Calculated properties

Within GGA-PBEsol, ordered Cs$_{0.25}$K$_{0.25}$Na$_{0.5}$HgP (space group I4mm) is found to have a calculated band gap of 0.00 eV.

Within PET-OMat-S (machine-learned potential), Rh3CuAl4 (space group Pmmm) is found to have a V/N of 13.5 Å³ per atom.

Ru$_{3}$Co (space group Immm) was studied in GGA-PBEsol (remark: doubtful: it relaxed to a cell whose proportions differ from the given one's by over 8%), where its calculated band gap equals 0.00 eV.

AgGa$_{4}$AlSe$_{8}$ (space group P-42m) (constrained to the AgIn$_{4}$AlSe$_{8}$ lattice) was studied in GGA-PBEsol, where its C$_{33}$ equals 27.73 GPa, its C$_{44}$ equals 19.77 GPa, its Voigt-Reuss-Hill Poisson ratio ν$_{VRH}$ equals 0.157, its longitudinal sound velocity v$_{l}$ (polycrystalline) equals 3.088 km/s, its transverse sound velocity v$_{t}$ of the polycrystalline aggregate equals 1.970 km/s and its Debye temperature from elastic constants equals 214.0 K.

HfSi$_{6}$C$_{7}$ (space group Imm2) was studied in PET-OMat-S (machine-learned potential) (remark: without LO-TO splitting), where its top zone-centre optical mode equals 872 cm^-1.

Within SevenNet-0 (machine-learned potential), ordered Hg$_{0.8}$Zn$_{0.2}$Se$_{0.4}$Te$_{0.6}$ (space group R3m) is found to have a formation energy from the elements of -0.25 eV per atom.

Within EAM (force field), Ni$_{7}$Ag (space group Fm-3m) is found to have a lowest optical phonon frequency at Γ (imaginary shown as negative) of 97.01 cm^-1.

Within HSE, Cd$_{3}$Zn$_{4}$SSe$_{6}$ (space group Cm) (uniaxial strain ε = +1.5% along [010]) is found to have a maximum distance from Se to its first-shell neighbors of 2.655 Å and an average Poisson strain of -0.462 %.